First-principles data

| Crystal | Case | Method | Remark | Energy of the transition state relative to the neutral site alone and H2 in the gas [eV] |
|---|---|---|---|---|
| O vacancy near the amorphous HfO2/amorphous SiO2 interface (model 2) | 5.4 Å into the amorphous HfO2 from interface 1, total charge 0, reaction: among the atoms of the O vacancy + H2, a step that breaks Hf-H, Hf-H, Hf-H and Hf-O and forms Hf-H, Hf-H, Hf-O, Hf-H and Hf-O | r2SCAN+rVV10 | one path at one site in one model; a more direct path may be much lower; not checked against measurements | -0.49 |